Simulation summary

| formula | symmetry | theory | result |
|---|---|---|---|
| ZrBe2P2 | P63/mmc | r²SCAN | volume 14.1 Å³ per atom |
| Ti5CrSb2 | #140 | r²SCAN | largest site-resolved magnetic moment 2.08 μ_B; saturation magnetisation μ_0M_s 0.00 T; absolute DOS spin polarization at E_F 0.0 %; energy by which FM order is favored over the best competing order -22 meV per magnetic atom |